DFT results

compound, case, functional, remark, "d(H_ads–Ir_surf), shortest [Å]"
adsorbed H atom on the Si-terminated (011) surface of IrSi (cell axes b < a < c) carrying 10.2 preadsorbed F per nm², surface cell area 1.57 nm², rev-vdW-DF2, the surface itself rearranges; the layer rearranges into a lower form than its reference; an adsorbed state may be short-lived; the layer has a lower arrangement that the search missed; the search may have missed a lower arrangement of the layer; may include a further rebuilding of the surface, 1.59